Computed values

With transition-state theory on optB88-vdW//r2SCAN+rVV10, we obtain for the reaction OH* + FC6H4NH2 → C6H5FN* + H2O on methylated amorphous SiO₂ as a model for SiOCH, with 2.8 Si–CH₃ nm⁻² and 1.4 OH nm⁻² (1.45 nm² cell, gas at 10 Pa) (remark: not checked against measurements; one patch of a glass that a learned potential made; the slab may have a lower form; with estimated vibrations) an Arrhenius activation energy of the gaseous product's desorption step, 250 °C of 0.40 eV and a log10 k in s⁻¹ for the product desorption step at 250 °C of 12.6. Calculations on the product complex of the gas-phase silylation Ru(acac)2(CO)2 + Si2H6 → Ru(SiH3)(acac)(CO)2 + SiH3OC(CH3)(CHC(CH3)(O)) (singlet; acac: acetylacetonate) with ωB97X-D3(BJ) yield a d(Si–O) for the bond formed by the reaction of 1.70 angstrom and a silicon-oxygen bond order from Mayer analysis for the bond that the reaction forms of 0.97. Calculations on the gas-phase reaction Si(SiH3)F3 → SiF3 + SiH3 with r2SCAN-D4//PBE0-D3(BJ) yield an enthalpy of bond dissociation at 298 K of 320.5 kJ/mol. Calculations on the Ge-Sn bond-breaking step in wet etching of GeSn (modeled by the Ge(OH)₃-SnH₃ cluster) by liquid water (3 further explicit waters, in pure water, associative path) with LC-ωPBE-D3(BJ)/SMD//B3LYP-D4 (remark: this method missed its lab check) yield an activation free energy at 25 °C (largest rise from the reactants or any earlier minimum) of 141.1 kJ/mol and a log10(k_Eyring/s⁻¹) per bond at 25 °C in pure water of -11.9. Calculations on single Ti adatom on a free-standing pristine GaSe monolayer with HSE06+rVV10 on r2SCAN+rVV10 geometries (remark: the same calculation in r2SCAN+rVV10 missed its lab check; the highest hop lies on one face, not in the crossing) yield a saddle-point energy for permeation relative to the free atom of -1.03 eV. With r2SCAN-D4//ωB97X-D3(BJ), we obtain for the gas-phase reaction Ru(C2H5)Cp(CO) + Si(OH)2(OSiH3)2 → RuH(OSi(OH)(OSiH3)2)(C2H5)Cp(CO) (second reactant: a molecular model of a geminal silanol; surface modeled: silica) (remark: not checked against measurements) an activation enthalpy at 298 K relative to the separated reactants on the singlet surface of 43.6 kJ/mol. Calculations on Al(N(CH3)2)2(CH3O) adsorbed on Al-terminated Al3Ta(110) with detailed balance with unit sticking on r2SCAN+rVV10//rev-vdW-DF2 (remark: the same calculation in rev-vdW-DF2 missed its lab check on binding energies) yield a log10 of the desorption rate constant in s⁻¹ at 200 °C of -16.9, a log10 of the desorption rate constant in s⁻¹ at 300 °C of -10.2 and a log10 of the desorption rate constant in s⁻¹ at 400 °C of -5.6. With scalar-relativistic MP2, we obtain for the Si + In system (two neutral atoms in free space) (lowest electronic state found, relative to the separate atoms) (remark: not checked against measurements) an interaction energy ΔE_int at 2 Å of -0.084 eV and an interaction energy ΔE_int at 2.2 Å of -1.547 eV. With hybrid DFT (HSE06), we obtain for interstitial H near the interface of amorphous SiO2 on amorphous InGaZnO4 (model 2) (4.0 Å into the amorphous SiO2 from interface 2, bonded to 1 O at charge +1, bonded to 1 Si at charge -1) (remark: one site in one model; a metastable level; this method missed its lab check) a trap energy E_T − E_V for the 0/-1 transition, with respect to the a-InGaZnO₄ valence band of 2.53 eV, an E_C − E_t (0/-1, a-InGaZnO₄) of 0.09 eV, a trap energy E_T − E_V for the 0/-1 transition, with respect to the a-SiO₂ valence band of 3.48 eV and an E_C − E_t (0/-1, a-SiO₂) of 3.99 eV. Calculations on HCOO(ads) on Ir(211) (1.09 nm² cell) with optB88-vdW//rev-vdW-DF2 yield an E_f/adsorbate (mean) at 8.2 per nm², gas references H₂O, CH₄ and H₂ of 1.18 eV, an E_f/adsorbate (mean) at 9.1 per nm², gas references H₂O, CH₄ and H₂ of 1.38 eV and an E_f/adsorbate (mean) at 11.0 per nm², gas references H₂O, CH₄ and H₂ of 1.73 eV. Calculations on the gas-phase dissociation GeMe3(OiPr) → GeMe3 + OiPr with ωB97M-V//ωB97X-D3(BJ) (remark: not checked against measurements) yield a bond cleavage energy at 0 K of 4.05 eV. Calculations on the surface reaction SiHF₂* → SiHF* + F* on the Si-terminated IrSi(011) surface (axes b < a < c) with optB88-vdW//rev-vdW-DF2 (remark: not checked against measurements) yield an energy change of the surface reaction, each species adsorbed on its own of -0.26 eV. Calculations on C adsorbed on L1_2-Al₃Li(111) (one atom per surface cell) (111 Å² surface cell) with LAK + Boltzmann transport (remark: the same calculation in r2SCAN missed its lab check on pure metals) yield a 1 - p (0 for a specular surface) of 0.781, a thickness-normalized surface resistivity contribution, Δρ·t per surface, thick film of 11.51 μΩ cm nm, a diffuse-scattering cross-section of a single defect of 10.7 Å² and a Δ(ρt)/n_d with n_d in nm⁻² (clean surface as reference) of 1.58 μΩ cm nm. With r2SCAN-D4//PBE0-D3(BJ), we obtain for the gas-phase reaction Fe(OAc)2 → Fe(OAc) + OAc (remark: not checked against measurements; the functionals disagree widely; a ground state's spin is unsure) an enthalpy of bond dissociation at 298 K of 437.4 kJ/mol. With HSE06-D3(BJ)//r2SCAN+rVV10, we obtain for the reaction HfCp2Me2 → Hf(C5H5)2Me* + Me* (HfCp2Me2 = bis(cyclopentadienyl)dimethylhafnium) on amorphous MoO₃ with 4.1 OH/nm² (model of the native oxide on Mo) (1.46 nm² cell) (remark: r2SCAN+rVV10 missed its lab check on barriers; from a constrained structure, not a true saddle; one patch of a glass that a learned potential made) an activation energy E_a referenced to the adsorbed state of 0.89 eV and a saddle-point energy relative to the isolated reactants of -0.06 eV. With CCSD(T)//PBE0-D3(BJ), we obtain for the gas-phase reaction GeH4 + H2S → GeH3(SH) + H2 (remark: not checked against measurements) a ΔH_rxn at 298 K of -22.9 kJ/mol. Calculations on an O atom (neighbours Zn at 1.91 Å (which has 4 O), In at 2.17 Å (6 O), In at 2.21 Å (6 O), In at 2.23 Å (6 O); 2.35 Å from the defect) at interstitial H (charge 0; as H on metal; nearest metals Zn at 2.0 Å, In at 2.2 Å, Zn at 2.6 Å, In at 2.8 Å and In at 3.1 Å) in amorphous 4:1:1 indium-gallium-zinc oxide with LAK on r2SCAN geometries (remark: a learned potential made the glass; the structure isn't a minimum in HSE06; this form is never the stable one in HSE06) yield an oxygen-17 isotropic hyperfine coupling (HFC) of -31.0 MHz, a smallest-magnitude principal value of the ¹⁷O hyperfine tensor of -17.9 MHz, a ¹⁷O HFC tensor principal value of intermediate magnitude of -18.2 MHz and a principal ¹⁷O hyperfine coupling constant of largest magnitude of -56.7 MHz. With r2SCAN+rVV10 on r2SCAN geometries, we obtain for the recoil ejection of GeH2 from the surface of H-terminated Si₀.₅Ge₀.₅(100)-(2×1) (one H per dimer atom) after addition of 3.3 HCl per nm² (kick along the outward normal to the group GeH2 as a whole, which has 2 Ge-Ge bonds to the surface and whose Ge lies 3.37 Å below the highest atom, 1.22 nm² cell at 0 K) (remark: not checked against measurements) a single-point removal energy of neutral GeH₂ with no geometry optimization of 4.48 eV. Calculations on an O atom (bonded to 1 Ga and 3 Zn; 3.74 Å from the defect) at interstitial H (charge -1; as a hydroxyl; nearest metals Zn at 2.4 Å, Zn at 2.5 Å, Zn at 2.6 Å, Ga at 2.6 Å and Zn at 3.0 Å) in amorphous 1:3:6 indium-gallium-zinc oxide with DFT (r2SCAN) (remark: not checked against measurements; a learned potential made the glass; metals trap two of the electrons, and in HSE06 such forms are almost never as stable as charge +1; includes a lasting rearrangement of the glass; without the cell's charged background, about 0.2 eV higher per unit of positive charge; with the core hole its sign may differ) yield an initial-state contribution to the O 1s binding energy shift from the average over O atoms in the defect-free film of 0.06 eV and an O 1s binding energy shift in the initial-state approximation, relative to the same atom without the defect of -0.23 eV. Calculations on the etch reaction NiCl2(s) + PEt3(g) → NiCl2(PEt3)(g) of bulk NiCl2 (space group R-3m) with ωB97M-V//r2SCAN+rVV10 (remark: only r2SCAN+rVV10 has a lab check's verdict; a structure isn't fully relaxed; another spin state is close in energy) yield a ΔE_rxn per atom removed (overall reaction) of 1.17 eV. With HSE06 on r2SCAN geometries, we obtain for Cl on an interstitial site at the Shockley partial with a 30° angle between Burgers vector and dislocation line in Si (space group Fd-3m, No. 227) (Burgers vector 1/6⟨112⟩, line along ⟨110⟩, glide plane (111), core structure: glide set, with its core atoms paired along the line, one defect per 15.4 Å of line) (remark: the same calculation in r2SCAN missed its lab check) an E_b to the dislocation (E_b > 0 attractive), E_F − E_VBM = 0.16 eV of 1.67 eV and an E_b to the dislocation (E_b > 0 attractive), E_F − E_VBM = 1.11 eV of 3.07 eV. Calculations on a free-standing (101) slab of polar orthorhombic (Pca21) ZrO₂ with 6 cation layers (polar axis c, with 1 × (F⁻ added on the positive face and O replaced by F on the negative face) per 37 Å² cell) with HSE06 on r2SCAN+rVV10 geometries (remark: this method missed its lab check; the k-mesh can miss a band edge) yield an ionisation energy I from bulk E_v at the surface with positive bound charge of 7.66 eV and an ionisation potential from the bulk valence band maximum at the negatively polarised face of 8.45 eV. With HSE06 ΔSCF, we obtain for a Ga atom (bonded to 3 O at 1.82 to 1.84 Å and 1 N at 1.86 Å; bonded to the added N; 6.8 Å into the amorphous InGa3Zn2O8 from the interface) at an O vacancy with added N (charge -1; 6.2 Å into the amorphous InGa3Zn2O8 from the interface) in a stack of amorphous HfO₂/amorphous InGa₃Zn₂O₈ heterostructure (remark: atoms' shifts narrowly missed their lab check; one small model of the interface; includes a wider rearrangement of the stack) a Ga 2p XPS peak shift toward higher binding energy from the average position inside the amorphous InGa₃Zn₂O₈ before the defect is introduced of -0.88 eV. With DFT (r2SCAN), we obtain for an O vacancy (charge +1; the missing O was bonded to 2 Ga and 1 Zn; nearest metals Ga at 1.8 Å, Zn at 2.1 Å, Ga at 2.7 Å, Zn at 3.1 Å and Zn at 3.6 Å) in a-InGaZnO₄ (low density, 5.24 g/cc) (remark: not checked against measurements; a learned potential made the glass; this form is never the stable one in HSE06) a square root of the second central moment of the full EPR spectrum due to In, Ga and H hyperfine interactions of 108.6 mT, a second-moment width √M_2 of the full In, Ga and H ESR hyperfine envelope omitting the nucleus with the largest share of M_2 of 10.1 mT and a normalized participation ratio of the spin density (~170-atom cell) of 0.027. Calculations on the reaction N-Hf(NMe2)3* + N2H4 → N-Hf(NMe2)2(NHNH2)* + HNMe2 (co-reactant's ligand exchange; following N-H* + Hf(NMe2)4 → N-Hf(NMe2)3* + HNMe2; the grafted Hf is bonded to one NH and one NH2 of the surface) on beta-Si₃N₄ (0001) surface, 6.0 NH₂/nm² + 6.0 NH/nm² (1.50 nm² cell) with transition-state theory on RPBE//r2SCAN+rVV10 (remark: r2SCAN+rVV10 missed its lab check on barriers; a higher saddle may lie on the way) yield a log10 k_ads→TS (k in s⁻¹) at 100 °C of -4.5, a log10 k_ads→TS (k in s⁻¹) at 200 °C of -0.8, a log10 k_ads→TS (k in s⁻¹) at 300 °C of 1.6 and a log10 k_ads→TS (k in s⁻¹) at 400 °C of 3.3. With scalar-relativistic LDA, we obtain for an isolated pair of neutral Ga and Kr atoms (lowest electronic state found, relative to the separate atoms) (remark: not checked against measurements) an interaction energy ΔE_int at 1.2 Å of 56.09 eV, an interaction energy ΔE_int at 1.3 Å of 37.88 eV, an interaction energy ΔE_int at 1.4 Å of 25.69 eV, an interaction energy ΔE_int at 1.5 Å of 17.48 eV, an interaction energy ΔE_int at 1.6 Å of 11.94 eV and an interaction energy ΔE_int at 1.8 Å of 5.619 eV. With a collision-limit estimate on ωB97M(2)//PBE0-D3(BJ), we obtain for the gas-phase reaction RhCp(CO)(NMe3) → RhCp(NMe3) + CO (remark: not checked against measurements) a maximum possible log10 k∞ at 200 °C, k∞ in s⁻¹ of -6.7, a maximum possible log10 k∞ at 300 °C, k∞ in s⁻¹ of -2.1 and a maximum possible log10 k∞ at 400 °C, k∞ in s⁻¹ of 1.1. Calculations on the gas-phase dissociative ionization e⁻ + SiClBrI2 → SiBrI2⁺ + Cl + 2 e⁻ with ωB97M-V//ωB97X-D3(BJ) (remark: not checked against measurements) yield a minimum energy thermochemically required for the reaction at 0 K of 11.73 eV. Calculations on polar orthorhombic (Pca21) ZrO2 with Sr on 3.12% of the cation sites and compensating vacancies on 1.56% of the O sites ((001) film at +3% biaxial strain, one quasi-random Zr31SrO63 cell, uniform polarization reversal with the polar and spacer layers swapping roles) with r2SCAN+rVV10 (remark: this method missed its lab check; the path passes a structure below both polar states; real films switch at far lower fields) yield an intrinsic E_c from the steepest slope of the path (forward) of 22.9 MV/cm and an E_c,int from the path's maximum slope, backward direction of 20.1 MV/cm. Calculations on an adlayer of dmpd on Ru(0001) (1.59 nm² cell, dmpd: 2,4-dimethylpentadienyl) with optB88-vdW//rev-vdW-DF2 (remark: not checked against measurements; lies above a mixture of thinner and denser layers in rev-vdW-DF2) yield a mean formation energy per adsorbate at 3.1 per nm², against CH₄(g) and H₂(g) of 5.45 eV. With optB88-vdW//rev-vdW-DF2, we obtain for CH₂CCCCH₂(ads) → CH₂CC(ads) + CH₂C(ads) on ScSi(010) (Sc/Si termination, cell axes c < a < b) (remark: the same calculation in rev-vdW-DF2 missed its lab check) an intrinsic activation energy of the surface step, from the adsorbed reactant of 1.31 eV and an E_a,app (from the gas-phase reactant) of -2.13 eV. Calculations on gaseous ZrCl2(OiPr)⁻ (singlet, anion of: dichloro(isopropoxo)zirconium) with PBE0-D3(BJ)//ωB97X-D3(BJ) yield a singlet–triplet electronic energy gap (E_T − E_S) of 0.09 eV.